First-principles data

Within HSE06 hybrid DFT, Al2Te3 (aluminium telluride) (space group I4_1md, No. 109) is found to have a mean atomic volume of 35.9 Å^3/atom.
Within r2SCAN meta-GGA, Zr2Ta2Pt4SiGe3 (space group P1, No. 1) (SL with (m, n) = (2, 2)) is found to have a density of states within about 0.4 eV of the Fermi energy of 0.462 states/eV per atom.
Hf2Zr2C3S (space group Cmmm, No. 65) (SL with (m, n) = (1, 1)) was studied in r2SCAN meta-GGA, where its density of states within about 0.4 eV of the Fermi energy equals 0.248 states/eV per atom.
Within PBEsol+DMFT, NbMoSe4 (space group R3m) (1 + 1 superlattice) is found to have a largest screened d-shell local moment in the paramagnetic phase of 0.246 μB, an instantaneous d-shell moment (maximum over sites) of 1.768 μB and a quasiparticle mass enhancement of 1.153.
Within r2SCAN meta-GGA, Ni2AgPb (space group I4/mmm, No. 139) is found to have a mean atomic volume of 15.2 Å^3/atom.
Within r2SCAN meta-GGA, YbPdPtPb (space group P4/mmm, No. 123) (SL with (m, n) = (2, 2)) is found to have an a of 4.325 Å and an average distance between Pb and its 12 nearest neighbours of 3.175 Å.
Within PET-OMAD-S (machine-learned potential), Sc6HfZr (space group Pm) (1 + 1 superlattice) is found to have an E_form of 0.00 eV atom⁻¹.
CaSb2O4 (space group C2/m, No. 12) was studied in r2SCAN meta-GGA (remark: doubtful: it includes the strain energy of another functional's geometry), where its E_form equals -1.95 eV atom⁻¹.
Within PET-OMAD-S (machine-learned potential), NbMoB4 (space group P6/mmm, No. 191) (SL with (m, n) = (1, 1)) is found to have a mean atomic volume of 8.8 Å^3/atom.
Within PET-MAD-S 1.6 (machine-learned potential), Zr2TaBi (space group P4/mmm, No. 123) is found to have a B_0 of 104 GPa.
Within DFT-LDA, MgCo2In (space group P4/mmm) (remark: doubtful: it includes the strain energy of another functional's geometry) is found to have an E_form of 0.06 eV atom⁻¹.
Ag5Pd5Sn2 (space group Pmma) (2 + 2 superlattice) was studied in r2SCAN meta-GGA, where its theoretical density equals 10.71 g/cc, its mean nearest-neighbor separation equals 2.782 Å, its a equals 11.80 Å, its unit cell dimension b equals 4.144 Å, its lattice constant c equals 8.300 Å and its average distance between Pd and its 12 nearest neighbours equals 2.859 Å.
Within SevenNet-0 (machine-learned potential), Nb6CoRh (space group Pm-3, No. 200) (SL with (m, n) = (1, 1)) is found to have a Hill shear modulus of 47.33 GPa, an E_Hill of 131.7 GPa, a highest Γ-point phonon frequency of the simulation cell of 214.0 cm-1, a Poisson's ratio (Voigt–Reuss–Hill average) of 0.391, a longitudinal wave velocity of the polycrystalline aggregate of 5.477 km s⁻¹ and a transverse sound velocity v_t of the polycrystalline aggregate of 2.319 km s⁻¹.
Within r2SCAN meta-GGA, MnCr (space group P4/nmm, No. 129) (SL with (m, n) = (4, 4)) is found to have a mean atomic volume of 10.9 Å^3/atom.
MoWAl10 (space group P312, No. 149) (SL with (m, n) = (1, 1)) was studied in DFT (PBEsol), where its mean atomic volume equals 15.1 Å^3/atom.
TaMnFe (space group Imma, No. 74) was studied in PET-OMat-S (machine-learned potential), where its Hill shear modulus equals 74.10 GPa, its E_Hill equals 197.0 GPa, its highest Γ-point phonon frequency of the simulation cell equals 327.9 cm-1, its Poisson's ratio (Voigt–Reuss–Hill average) equals 0.329, its longitudinal wave velocity of the polycrystalline aggregate equals 4.833 km s⁻¹ and its transverse sound velocity v_t of the polycrystalline aggregate equals 2.438 km s⁻¹.
LaPd2SbAs (space group P4/nmm) was studied in HSE06 hybrid DFT, where its computed band gap E_g equals 0.00 eV.
Within DFT (PBEsol), Ba2Co3Rh3Pb4 (space group P6/mmm, No. 191) (SL with (m, n) = (2, 2)) is found to have a net magnetic moment μ of 0.11 μB/atom.
Within SG4, CdPbAs2 (space group I-42d, No. 122) is found to have a mean atomic volume of 29.4 Å^3/atom.
Within DFT (PBEsol), Pd2NiPtSi2 (space group P2_1/m, No. 11) (SL with (m, n) = (4, 4)) is found to have a mean atomic volume of 13.6 Å^3/atom.
Within DFT (PBEsol), CuAuAgIn (space group Pmm2, No. 25) (SL with (m, n) = (1, 1)) is found to have a mean atomic volume of 16.6 Å^3/atom.
Fe4Co2MnNi (space group Pmmm, No. 47) (SL with (m, n) = (1, 1)) was studied in DFT-LDA (remark: doubtful), where its mean atomic volume equals 10.0 Å^3/atom.
Experimentally, WSe2 (P63/mmc) has a Young's modulus of 258.6 GPa (monolayer). 3R-tungsten diselenide was studied in rVV10, where its Hill shear modulus equals 32.50 GPa, its E_Hill equals 80.50 GPa, its elastic constant C11 equals 176.2 GPa, its elastic constant C12 equals 38.47 GPa, its elastic constant C13 equals 16.68 GPa and its elastic constant C33 equals 51.31 GPa.
Within r2SCAN meta-GGA, RuCoCuAl (space group P4mm, No. 99) is found to have an E_form of -0.09 eV atom⁻¹.
TiNiPt2Ga2 (space group Amm2, No. 38) was studied in PET-OMat-S (machine-learned potential), where its elastic Debye temperature θ_D equals 261.6 K.
Within MS1, LaLuK2F8 (space group P4/mmm, No. 123) (SL with (m, n) = (1, 1)) is found to have a median optical excitation energy of 13.29 eV.
Within SevenNet-l3i5 (machine-learned potential), Fe3Ni3C2 (space group P321, No. 150) (SL with (m, n) = (1, 1)) is found to have a B_0 of 203 GPa.
ZnRuPt3 (space group P2/m) (1 + 1 superlattice) was studied in SevenNet-0 (machine-learned potential), where its mean atomic volume equals 15.1 Å^3/atom.
Zn2SeS (space group P-4m2) (3 + 3 superlattice) was studied in TM, where its average electron effective mass equals 0.14 m_0.
C11b TaNi2 was studied in DFT (PBEsol), where its density of states within about 0.4 eV of the Fermi energy equals 0.493 states/eV per atom.
CoAlGe (space group P4/nmm, No. 129) was studied in PBEsol+DMFT, where its largest screened d-shell local moment in the paramagnetic phase equals 0.242 μB, its instantaneous d-shell moment (maximum over sites) equals 1.352 μB and its quasiparticle mass enhancement equals 1.417.
Within PET-OMAD-S (machine-learned potential), SbP5 (space group Cm) is found to have a mean atomic volume of 19.6 Å^3/atom.